DFT results

At the r2SCAN+SOC level, TaMo2 (Fmmm) shows a DOS within ~0.2 eV of EF of 0.482 states/eV per atom and a mean Fermi velocity ⟨vF⟩ of 7.774 10⁵ m/s.
At the GGA-PBE level, a Co3Ni2Si10(100) slab (C2/m) (11.0 Å thick layer) shows a DOS within ~0.2 eV of EF of 0.373 states/eV per atom.
According to GGA-PBEsol, a MnFePtNi(11-20) slab (R3m) (5.3 Å thick layer) (remark: not the ground state) has a DOS within ~0.2 eV of EF of 1.198 states/eV per atom, a spin polarization around the Fermi energy of -20.94 % and a largest atomic spin magnetic moment of 3.822 μ_B.
At the PBE+SOC level, the (010) surface of Ta2AsP (Imm2) (5.1 Å film) shows a DOS within ~0.2 eV of EF of 0.793 states/eV per atom.
According to GGA-PBE, a rhombohedral Sb(0001) slab (14.7 Å thick layer) (remark: doubtful: the k-mesh, or the interpolation on it, may be too coarse) has a DOS within ~0.2 eV of EF of 0.109 states/eV per atom.
At the optB88-vdW level, a (100)-oriented film of WNb (thickness ≈ 10 Å, Ni substituted for the outermost Nb) shows a DOS within ~0.2 eV of EF of 1.032 states/eV per atom.
At the DFT-LDA level, the (11-20) surface of SnGe (P63/mmc) (8.2 Å film) shows a DOS within ~0.2 eV of EF of 0.588 states/eV per atom.
At the GGA-PBEsol level, PdNiGe2 (Pmn21) shows a DOS within ~0.2 eV of EF of 0.308 states/eV per atom.
At the DFT-LDA level, HfZrZn (I4mm) shows a DOS within ~0.2 eV of EF of 0.965 states/eV per atom and a mean Fermi velocity ⟨vF⟩ of 3.425 10⁵ m/s.
According to r2SCAN+SOC, an Ag(111) slab (Fm-3m) (16.4 Å thick layer) has a DOS within ~0.2 eV of EF of 0.271 states/eV per atom.
According to GGA-PBEsol, CSi3 (R3m) has a DOS within ~0.2 eV of EF of 0.230 states/eV per atom and a mean Fermi velocity ⟨vF⟩ of 8.261 10⁵ m/s.
At the PBEsol+D3(BJ) level, Li3Mg2 (C2/m) shows a DOS within ~0.2 eV of EF of 0.441 states/eV per atom.
At the GGA-PBE level, a PdNiSi2(100) slab (Pmn21) (6.8 Å thick layer) shows a DOS within ~0.2 eV of EF of 0.401 states/eV per atom.
According to r2SCAN meta-GGA, epsilon-Cu3Sn (Pmmn) has a DOS within ~0.2 eV of EF of 0.256 states/eV per atom.
At the GGA-PBE level, CoGa2 (P4/mmm) shows a DOS within ~0.2 eV of EF of 0.450 states/eV per atom and a mean Fermi velocity ⟨vF⟩ of 5.076 10⁵ m/s.
According to GGA-PBEsol, the (100) surface of YTiGe (P4/nmm) (6.0 Å film) has a DOS within ~0.2 eV of EF of 1.478 states/eV per atom.